First-principles data

substitutional Zn on an Al site near the amorphous Al2O3/amorphous InGa3Zn2O8 interface, at a depth of 0.2 Å in amorphous Al2O3 from interface 2, 4-fold coordinated by O by TASK (remark: one site in one model; shallow levels aren't counted) → q(EF = E_VBM), a-InGa3Zn2O8 1 e, q(EF = E_CBM), a-InGa3Zn2O8 -1 e